Calculated properties

DFT-HSE06 run on NiO (R-3m), Ge incorporated on the O sublattice, substituted fraction x = 1/32 finished: total spin magnetic moment of the cell = 0.000 μ_B, maximum local spin moment = 1.617 μ_B
vdW-DF-cx run on TaWS2Se2 (P3m1), Mo incorporated on the W sublattice, substituted fraction x = 1/4 finished: density of states within about 0.4 eV of the Fermi energy = 0.363 states/eV per atom
rVV10 run on MgS2C2O6F6 (R-3) finished: lowest ω_opt(Γ) (< 0 if imaginary) = 50.51 cm^-1
DFT-r2SCAN run on Nb2RhAl3 (P63/mmc), neutral Rh vacancy, 36-atom supercell finished: density of states within about 0.4 eV of the Fermi energy = 0.590 states/eV per atom
TASK run on GaAl3Sb4 (Cc) finished: calculated largest gap near E_F = 1.858 eV, calculated highest occupied to lowest unoccupied eigenvalue gap = 1.858 eV
HSE12 run on IrCo (R-3m), (10-11) surface, 6.8 Å film (remark: doubtful: the cells may be in different spin or electronic states, so their differences needn't come from the stated change) finished: electron work function = 4.6 eV
DFT-PBEsol run on alpha-V2O5 (Pmmn), Ga incorporated on the vanadium sublattice, substituted fraction x = 1/8 finished: total spin magnetic moment of the cell = 1.988 μ_B, maximum local spin moment = 1.057 μ_B
DFT-r2SCAN run on CrWCN (P3m1) (remark: doubtful: it includes the strain energy of another functional's geometry) finished: formation energy per atom = -0.2 eV/atom
DFT-HSE06 run on BaTi2HfO6 (Pmn21), Y incorporated on the Ba sublattice, substituted fraction x = 1/4 (remark: doubtful: it includes the strain energy of another functional's geometry) finished: ΔE_sub = -0.2 eV
optB88-vdW run on Ta2NbCN2 (P3m1), (11-20) face, thickness t = 8.9 Å finished: electron work function = 4.1 eV
DFT-r2SCAN run on Ti3CrN4 (Pmmm), neutral H interstitial, 32-atom supercell (remark: doubtful) finished: total spin magnetic moment of the cell = 9.478 μ_B
DFT-r2SCAN run on MgO8Cl2 (P21/c), S incorporated on the O sublattice (site 4 of 4), substituted fraction x = 1/32 finished: unit-cell parameter a = 4.959 Å, lattice parameter b = 8.365 Å, c-axis length = 7.981 Å, average nearest-neighbor distance at the doped site = 1.965 Å, atomic volume change ΔΩ/Ω_0 = 4.096 %
DFT-HSE06 run on LuCuAs2 (P4/nmm) (remark: doubtful: it includes the strain energy of another functional's geometry) finished: formation energy per atom = -0.9 eV/atom
DFT-HSE06 run on W3Mo3RuIr (R3), neutral antisite Ru on the Ir sublattice, 32-atom supercell finished: density of states within about 0.4 eV of the Fermi energy = 0.777 states/eV per atom
DFT (LDA) run on In2Ga2SSe3 (P3m1), neutral Ga vacancy (site 2 of 4), 48-atom supercell finished: calculated highest occupied to lowest unoccupied eigenvalue gap = 0.000 eV
HISS run on Li3SbNi2O6 (C2/m), (010) face, thickness t = 13.4 Å finished: maximum local spin moment = 1.757 μ_B